With HSE06, we obtain for a substitutional W impurity at the Hf site in polar orthorhombic HfO2 [Pca21] (charge -2, spin 1, about C1 symmetry, nucleus: Hf with 8 O at 2.03 to 2.76 Å, 3.7 Å from the atom with the most spin) (remark: hardly checked against measurements for such a metal; this charge is never the stable one; the electron may be partly the host's own; the isotropic part lacks core polarization) a smallest-magnitude principal value of the ¹⁷⁷Hf hyperfine tensor of 7.17 MHz, a ¹⁷⁷Hf principal hyperfine coupling constant (middle by magnitude) of 7.46 MHz and a largest-magnitude principal value of the ¹⁷⁷Hf hyperfine tensor of 8.05 MHz.